Computed values

According to r²SCAN+D3(BJ), a two-dimensional (2D) nanosheet of AlPSe<sub>3</sub> (space group R3) (4 layers) (remark: doubtful) has an ionization potential (IP) of 3.8 eV.